DFT results

formula	space group	system	method	result
PdNa2As2	Cmcm	-	r2SCAN	magnetic moment per atom 0.00 μB/atom
PdMgLi	Amm2	treated as non-magnetic	r2SCAN	V/N 15.9 Å³ per atom